{"compound": "tin monoarsenide", "space_group": "I4mm", "method": "PET-OMat-S (machine-learned potential)", "formation energy [eV/atom]": -0.1}
{"compound": "Ga2S2Se3", "space_group": "Cm", "method": "HSE06", "formation energy [eV/atom]": -0.4}
{"compound": "AsIn4K4P3", "space_group": "P1", "method": "r²SCAN", "formation energy [eV/atom]": -0.5}
{"compound": "WRu3Si2", "space_group": "P4/mmm", "method": "MS1", "remark": "doubtful: it includes the strain energy of another functional's geometry", "formation energy [eV/atom]": -0.5}
{"compound": "C2Hf3N2Zr", "space_group": "C2/m", "method": "r²SCAN+SOC", "remark": "doubtful: it includes the strain energy of another functional's geometry", "formation energy [eV/atom]": -1.6}
{"compound": "Cu2S5Sb2", "space_group": "C2/m", "method": "r²SCAN+D3(BJ)", "formation energy [eV/atom]": -0.3}
{"compound": "Pt2S2Se4Sn", "space_group": "C2/m", "method": "r²SCAN+D3(BJ)", "formation energy [eV/atom]": -0.5}
{"compound": "Mg4GaSn5", "space_group": "P4/mmm", "method": "MS-B86bl", "remark": "doubtful: it includes the strain energy of another functional's geometry", "formation energy [eV/atom]": -0.1}